Calculations on Pt<sub>i</sub> in tetragonal germanium oxide with DFT-HSE06 (remark: a lower state may be missing; spin-orbit coupling matters here, and is left out; less sure for a partly filled d or f shell; the host's gap may be too narrow; this method missed its lab check) yield an E(4+/2+) - E<sub>VBM</sub> of 1.65 eV, an E<sub>CBM</sub> - E(4+/2+) of 2.13 eV, an E(2+/1+) - E<sub>VBM</sub> of 2.93 eV, an E<sub>CBM</sub> - E(2+/1+) of 0.84 eV, an E(1+/0) - E<sub>VBM</sub> of 3.36 eV and an E<sub>CBM</sub> - E(1+/0) of 0.42 eV.

Calculations on a complex of a vanadium atom occupying a Si lattice site and a Mg atom occupying a Si lattice site in 4H-silicon carbide (ground-state configuration in each charge state) with DD-r²SCAN (remark: its two charges lie on unlike sites or axes; not checked against measurements) yield an E(0/1-) - E<sub>VBM</sub> of 0.95 eV, a pressure coefficient of the (0/-1) charge transition level with respect to the valence band edge of 1 meV/GPa and a pressure dependence of the (0/-1) level depth below E<sub>C</sub>, d(E<sub>C</sub> − E<sub>T</sub>)/dP of 2 meV/GPa.

Calculations on Co_i in amorphous Al<sub>2</sub>SiO<sub>5</sub> (ensemble mean over amorphous models, lowest-energy site in each) with PBEsol on r²SCAN geometries (remark: not checked against measurements; a learned potential made the glass; charge or spin leaves the guest in some cells; this method may prefer other sites; inside a band) yield an E(3+/2+) - E<sub>VBM</sub> of -0.53 eV.

With DFT-HSE06, we obtain for Sn<sub>Se</sub> in Zn<sub>4</sub>SeS<sub>3</sub> (P-43m) (alloy with an ordered atomic arrangement) (remark: the host's gap may be too narrow) an E(1-/2-) - E<sub>VBM</sub> of 2.73 eV and an E<sub>CBM</sub> - E(1-/2-) of 0.30 eV.

With r²SCAN+rVV10 with HSE06 band edges, we obtain for Rh<sub>Al</sub> in Al<sub>2</sub>SbAs (P-4m2) (alloy with an ordered atomic arrangement) (remark: spin-orbit coupling matters here, and is left out; less sure for a partly filled d or f shell; a charge may not be stable) an E(2+/1+) - E<sub>VBM</sub> of 0.01 eV and an E<sub>CBM</sub> - E(2+/1+) of 1.32 eV.

Calculations on a vacancy of Te in ZnTe (F-43m) (in its lowest form at each charge) with DD-r²SCAN (remark: not checked against measurements) yield an E(2+/0) - E<sub>VBM</sub> of 1.16 eV, a pressure coefficient of the (+2/0) charge transition level with respect to the valence band edge of -138 meV/GPa and a pressure dependence of the (+2/0) level depth below E<sub>C</sub>, d(E<sub>C</sub> − E<sub>T</sub>)/dP of 243 meV/GPa.

Calculations on Ba<sub>Zn</sub> in MgZnSe<sub>2</sub> (P-4m2) (alloy with an ordered atomic arrangement) with DD-RSH-CAM (remark: a lower state may be missing) yield an E(2+/0) - E<sub>VBM</sub> of 0.45 eV and an E<sub>CBM</sub> - E(2+/0) of 3.31 eV.

Calculations on Pt<sub>Mo</sub> in 2H-molybdenum ditelluride with G₀W₀@r²SCAN + r²SCAN+rVV10 relaxation energies (remark: spin-orbit coupling matters here, and is left out; less sure for a partly filled d or f shell; a charge may not be stable; not converged with the cell's size; not checked against measurements) yield an E(2+/1+) - E<sub>VBM</sub> of -0.08 eV and an E(1-/2-) - E<sub>VBM</sub> of 0.96 eV.

Calculations on the V<sub>Ga</sub>–S<sub>O</sub> center in beta-gallia (Ga site with 4 O at avg. 1.84 Å and O site with 4 Ga at avg. 2.01 Å, spin moment 1 μB for charge +2 and 0 μB for charge +1, metastable state at charges +2 and +1) with DD-r²SCAN (remark: it has rearranged away from the named sites; one charge is never the lowest (negative U); the same atoms are lower as another defect) yield an E(2+/1+) - E<sub>VBM</sub> of 2.37 eV and an E<sub>CBM</sub> - E(2+/1+) of 3.17 eV.

Calculations on H<sub>Sb</sub> in Al<sub>8</sub>SbAs<sub>7</sub> (F-43m) (alloy with an ordered atomic arrangement) with DFT-HSE06 (remark: a charge may not be stable) yield an E(0/2-) - E<sub>VBM</sub> of 1.64 eV and an E<sub>CBM</sub> - E(0/2-) of 0.03 eV.

With DFT-r2SCAN, we obtain for Co<sub>Sn</sub> in rutile stannic oxide (ground-state configuration in each charge state) (remark: the spin is unsure; one charge would lose its carrier to a band; not checked against measurements) an E(1+/0) - E<sub>VBM</sub> of -0.06 eV, a pressure coefficient of the (+1/0) charge transition level with respect to the valence band edge of 0 meV/GPa and a pressure dependence of the (+1/0) level depth below E<sub>C</sub>, d(E<sub>C</sub> − E<sub>T</sub>)/dP of 53 meV/GPa.

Calculations on Ru on Al's site in Al7BN8 (Cm) (an ordered alloy, on the 4b site with 4 N neighbours at a mean 1.90 Å) with r²SCAN with HSE06 band edges (remark: less sure for a partly filled d or f shell; the host's gap may be too narrow) yield an E(2+/1+) - E<sub>VBM</sub> of 1.54 eV, an E<sub>CBM</sub> - E(2+/1+) of 3.54 eV, an E(1+/0) - E<sub>VBM</sub> of 2.51 eV, an E<sub>CBM</sub> - E(1+/0) of 2.58 eV, an E(0/1-) - E<sub>VBM</sub> of 3.26 eV and an E<sub>CBM</sub> - E(0/1-) of 1.82 eV.

Calculations on As<sub>O</sub> in ordered inverse spinel zinc orthostannate (P4<sub>1</sub>22) (at the 8d position surrounded by 3 Zn and 1 Sn atoms at 2.04 Å on average) with r²SCAN with HSE06 band edges (remark: a lower state may be missing; the host's gap may be too narrow; this method missed its lab check) yield an E(0/1-) - E<sub>VBM</sub> of 2.98 eV and an E<sub>CBM</sub> - E(0/1-) of 0.29 eV.

With DD-r²SCAN, we obtain for the H<sub>i</sub>–V<sub>N</sub> center in beta-silicon nitride (P6<sub>3</sub>/m) (N site surrounded by 3 Si atoms averaging 1.73 Å away, m<sub>tot</sub>(q = +1) = 1 μB, m<sub>tot</sub>(q = 0) = 0 μB, q = +1 not in its ground-state configuration) (remark: one charge is never the lowest (negative U)) an E(1+/0) - E<sub>VBM</sub> of 1.44 eV and an E<sub>CBM</sub> - E(1+/0) of 5.51 eV.

With DFT-HSE06, we obtain for Er<sub>Mo</sub> in 2H-molybdenum diselenide (P6<sub>3</sub>/mmc) (remark: the carriers may be the host's own; not checked against measurements; 4f levels left out) an E(0/1-) - E<sub>VBM</sub> of 0.29 eV, an E<sub>CBM</sub> - E(0/1-) of 1.13 eV, an E(1-/2-) - E<sub>VBM</sub> of 0.77 eV and an E<sub>CBM</sub> - E(1-/2-) of 0.65 eV.

Calculations on the V<sub>O</sub>–Sc<sub>Hf</sub> center in HZO (Pc) (O site, 2 Hf + 1 Zr neighbours at a mean 2.11 Å, net moment 1 μB at charge +2 and 0 μB at charge +1) with DFT-r2SCAN (remark: one charge would lose its carrier to a band; the host itself traps this carrier about as well; this method missed its lab check) yield an E(2+/1+) - E<sub>VBM</sub> of -0.21 eV and an E<sub>CBM</sub> - E(2+/1+) of 4.68 eV.

Calculations on Pt<sub>i</sub> in Aurivillius-phase SBT (Cmc2<sub>1</sub>) with G₀W₀@r²SCAN + r²SCAN relaxation energies (remark: a lower state may be missing; spin-orbit coupling matters here, and is left out; less sure for a partly filled d or f shell; an unsure finite-size correction; the carriers may be the host's own; a charge may not be stable; the host's gap is unsure; a doubtful quasiparticle; not converged with the cell's size; not checked against measurements) yield an E(5+/4+) - E<sub>VBM</sub> of 0.38 eV.

With r²SCAN+rVV10 with HSE06 band edges, we obtain for Sb on Cd's site in Mg3CdTe4 (P-43m) (an ordered alloy) (remark: spin-orbit coupling matters here, and is left out; the host's gap may be too narrow) an E(1+/0) - E<sub>VBM</sub> of 1.69 eV, an E<sub>CBM</sub> - E(1+/0) of 1.07 eV, an E(0/1-) - E<sub>VBM</sub> of 2.22 eV and an E<sub>CBM</sub> - E(0/1-) of 0.54 eV.

With DD-r²SCAN, we obtain for Sc on Hf's site next to interstitial Cu in monoclinic HfO2 (P21/c) (in its lowest form at each charge) (remark: not checked against measurements) an E(1+/0) - E<sub>VBM</sub> of 3.44 eV, a pressure coefficient of the (+1/0) charge transition level with respect to the valence band edge of -1 meV/GPa and a pressure dependence of the (+1/0) level depth below E<sub>C</sub>, d(E<sub>C</sub> − E<sub>T</sub>)/dP of 9 meV/GPa.

With r²SCAN+rVV10 on r²SCAN geometries, we obtain for an extra La atom in borosilicate glass with four B to 15 Si (mean over cells' lowest sites) (remark: not checked against measurements; the glass is a bond-switching model) an E(3+/1+) - E<sub>VBM</sub> of 2.19 eV and an E(1+/0) - E<sub>VBM</sub> of 4.71 eV.

As measured, Ge (Fd-3m) has a defect level above the valence band of 0.34 eV (for Fe, double acceptor, first ionization). With DD-r²SCAN, we obtain for Fe<sub>Ge</sub> in α-germanium (ground-state configuration in each charge state) (remark: the spin is unsure) an E(1-/2-) - E<sub>VBM</sub> of 0.61 eV, a pressure coefficient of the (-1/-2) charge transition level with respect to the valence band edge of 9 meV/GPa and a pressure dependence of the (-1/-2) level depth below E<sub>C</sub>, d(E<sub>C</sub> − E<sub>T</sub>)/dP of 40 meV/GPa.

Calculations on CH on Se's site in free-standing monolayer PdSe2 (pentagonal) with DFT-HSE06 (remark: a charge is only barely stable; such values missed their lab check) yield an E(1+/0) - E<sub>VBM</sub> of 0.14 eV, an E<sub>CBM</sub> - E(1+/0) of 2.07 eV and a (+1/0) charge transition level relative to the vacuum level of -5.83 eV.

Calculations on an extra Rh atom in amorphous phosphosilicate with eight Si per P (ensemble mean over amorphous models, lowest-energy site in each) with DFT-r2SCAN (remark: not checked against measurements; the glass is a bond-switching model) yield an E(2+/1+) - E<sub>VBM</sub> of 0.84 eV, an E(1+/0) - E<sub>VBM</sub> of 2.98 eV and an E(0/1-) - E<sub>VBM</sub> of 3.93 eV.

With G₀W₀@r²SCAN + r²SCAN relaxation energies, we obtain for C<sub>i</sub> in orthorhombic lead zirconium oxide (remark: a lower state may be missing; the host's gap is unsure; a doubtful quasiparticle; not converged with the cell's size; not checked against measurements) an E(4+/2-) - E<sub>VBM</sub> of 2.67 eV.